DFT results

## K5AgS3 (P-62m)
HSE06@PBE results
computed smallest direct gap: 2.198 eV

## ordered Cd₀.₇₅Hg₀.₂₅Te (P4̄3m), -1% biaxial strain in the (001) plane
DFT-LDA results
energy relative to the unstrained cell: 0.944 meV/atom
mean in-plane stress, positive in tension: -0.429 GPa